Calculated properties

Crystal & System & Functional & Remark & ⁶⁷Zn quadrupole coupling constant (C_Q) [MHz] \\
\hline
a-InGaZnO$_4$ (low density, 4.75 g/cc) & Zn atom (bonded to 4 O at 1.90 to 2.05 Å), undefected host, quenched structure no. 7 & LAK on r²SCAN geometries & such values missed their lab check; a learned potential made the glass & 23.4 \\